According to HSE06 (partly with r2SCAN force constants) + T-matrix, Mg on the C site (Mg_C) in 4H-SiC (4H, Mg_C(k), q = 0, relaxed to an off-site Mg_i–V_C-like geometry) (remark: not checked against measurements; from a small supercell, whose images affect the defect strongly) has a lowest resonant phonon-scattering frequency (sharp or broad, from the scattering phase shifts) of 5.8 THz.